| compound | system | method | remark | Ge(central)–H(leaving) Wiberg index | IAO net charge q(Ge) of the central atom [e] | IAO partial charge of the leaving hydrogen atom [e] | Wiberg bond order (WBO) of the forming germanium–oxygen bond |
|---|---|---|---|---|---|---|---|
| the transition state in the aqueous oxidation of the Ge-H bond of GeH(SiH3)2-H (a cluster model of SiGe) by HO2⁻ | 3 further explicit waters, etchant at 1 mol/L, one-step oxidation; at this point: Ge-O forms, H-O forms, Ge-H breaks, O-O breaks and H transfer | ωB97M-V/SMD//B3LYP-D4 | probably too high, as this functional overestimates saddles with a long O-O bond | 0.63 | 0.06 | 0.09 | 0.18 |